Computed values

Crystal & System & Theory & Remark & Infrared band strength per cell for out-of-plane polarisation [km/mol] \\
\hline
SiO$_2$ (amorphous, surface OH: 4.1 nm⁻²) & band of the bend of OH bonded to Si (mixed with the motion of the slab's own bonds; the 2nd highest in wavenumber of 3 such; one mode per cell) at the reacting site after the step O-H* + O-MoCl4* → (O)2MoCl3* + HCl (earlier: MoCl5 binds at O-H and loses Cl as HCl), 1.5 nm² supercell & PBEsol & not checked against measurements; one small patch, and a learned potential made the glass; another conformer than in r2SCAN+rVV10; the product may have lower forms & 18 \\